First-principles data

We ran HSE06+BSE on CF2OS (space group No. 14) ((010) plane strained biaxially by -2.25%) and found that its Eb (lowest direct exciton) is 3.489 eV.